First-principles data

monoclinic La8P4Se3 (C2/m, no. 12)
functional: r2SCAN+rVV10
ρλ figure of merit along the worst transport axis: 31.4 ×10⁻¹⁶ Ω m²

hexagonal Ga3Bi (P63/mmc, no. 194)
functional: r²SCAN
ρλ figure of merit along the worst transport axis: 12.3 ×10⁻¹⁶ Ω m²

tetragonal Sc2TiGa9 (P4/mmm, no. 123)
functional: r²SCAN
ρλ figure of merit along the worst transport axis: 12.7 ×10⁻¹⁶ Ω m²

orthorhombic Zr2Cr3Si (Cmcm, no. 63)
functional: r²SCAN
ρλ figure of merit along the worst transport axis: 42.4 ×10⁻¹⁶ Ω m²
spin polarization of the current: 7 %

orthorhombic CaPt2In5 (Immm, no. 71)
functional: r²SCAN
ρλ figure of merit along the worst transport axis: 23.9 ×10⁻¹⁶ Ω m²

Ca3Pd5Zn2 (P4/mbm)
functional: r²SCAN
ρλ figure of merit along the worst transport axis: 19.0 ×10⁻¹⁶ Ω m²

orthorhombic ScCoZn (Pnma, no. 62)
functional: r²SCAN
ρλ figure of merit along the worst transport axis: 43.3 ×10⁻¹⁶ Ω m²

tetragonal CsIr2Sb2 (I4/mmm, no. 139)
functional: r2SCAN+rVV10
ρλ figure of merit along the worst transport axis: 98.6 ×10⁻¹⁶ Ω m²

monoclinic La2CoGa (P21/m, no. 11)
functional: r²SCAN
ρλ figure of merit along the worst transport axis: 41.9 ×10⁻¹⁶ Ω m²

hexagonal CrCoIr6 (P-6m2, no. 187)
functional: r²SCAN
ρλ figure of merit along the worst transport axis: 8.21 ×10⁻¹⁶ Ω m²
spin polarization of the current: -34 %

tetragonal ScPd2Si2 (P4/nmm, no. 129)
functional: r²SCAN
ρλ figure of merit along the worst transport axis: 15.2 ×10⁻¹⁶ Ω m²

trigonal La3Cu2Zn2P4 (P-3m1, no. 164)
functional: r²SCAN
ρλ figure of merit along the worst transport axis: 35.2 ×10⁻¹⁶ Ω m²

tetragonal ZrPd7Ge2 (I4/mmm, no. 139)
functional: r²SCAN
ρλ figure of merit along the worst transport axis: 33.5 ×10⁻¹⁶ Ω m²

orthorhombic Ag3Ga5 (Imm2, no. 44)
functional: r²SCAN
ρλ figure of merit along the worst transport axis: 14.8 ×10⁻¹⁶ Ω m²

orthorhombic Fe3Ni5 (Cmmm, no. 65)
functional: r²SCAN
ρλ figure of merit along the worst transport axis: 10.3 ×10⁻¹⁶ Ω m²
spin polarization of the current: 73 %

LaPt2Zn4 (P42/mnm)
functional: r²SCAN
ρλ figure of merit along the worst transport axis: 17.0 ×10⁻¹⁶ Ω m²